First-principles data

According to HSE, Cs2Rb2HgSb2 [R-3m, rhombohedral] (cell parameters taken from Cs2K2HgSb2) has a calculated minimum direct band gap of 1.477 eV. At the GGA-PBEsol level, Mg3N2 [P-3m1] (+3% biaxial strain in the (11-20) plane) shows a hole conductivity effective mass (directional harmonic mean) of 0.360 m_e, an E_strained − E_unstrained of 11.48 meV per atom and an avg. in-plane stress (+ = tension) of 5.489 GPa. At the GGA-PBEsol level, stannite Cu2CdSiTe4 [I-42m] shows an E_form of -0.1 eV atom⁻¹. At the MN15 level, C12H14Cl4N4O2Pt [P-1, triclinic] shows a calculated minimum direct band gap of 4.779 eV. According to GGA-PBEsol, ordered HfMo0.5W0.5O5 [Pm, monoclinic] (+0.5% biaxial strain parallel to (001)) (remark: doubtful) has an average electron effective mass of 0.85 m_e. At the PET-OMat-S (machine-learned potential) level, Zn2BiSbO6 [R-3, rhombohedral] (remark: without LO-TO splitting) shows a top zone-centre optical mode of 619 cm-1. At the HISS level, Ta2Se3 [P2_1/m, monoclinic] (+3% biaxial strain parallel to (001)) shows a calculated band gap of 0.0 eV. At the HSE06+D3 level, C6H3Cl3 [C2/c, monoclinic] shows a unit-cell edge length a of 9.555 Å, a lattice constant b of 11.32 Å, a c-axis length of 7.227 Å, a density ρ of 1.648 g cm⁻³, an average nearest-neighbour interatomic distance of 1.315 Å and an angle β between the conventional lattice vectors a and c of 110.7 degrees.